Simulation summary

* amorphous InGaZnO4, Zn atom (neighbours O at 2.00, 2.01, 2.03, 2.03 and 2.17 Å; nearest metal In at 3.04 Å; 2.41 Å from the defect) at interstitial H (charge +1; as a hydroxyl; nearest metals Zn at 2.3 Å, Zn at 2.4 Å, Zn at 2.5 Å, In at 2.5 Å and In at 2.7 Å): LAK ΔSCF on r2SCAN geometries (remark: not checked against measurements; a learned potential made the glass; without the cell's charged background, about 0.2 eV higher per unit of positive charge) core-electron binding energy shift ΔCEBE of Zn 2p from the Zn mean in the defect-free film -0.19 eV